First-principles data

crystal, space group, case, method, result
orthorhombic Ag2 S3 Si1, "Cmc21, #36", "neutral vacant Ag site, Ag-rich", r2SCAN meta-GGA, defect formation energy 0.8 eV
TbCu3Te3, Pnnm, (100) surface, r2SCAN meta-GGA, surface energy 0.4 J/m²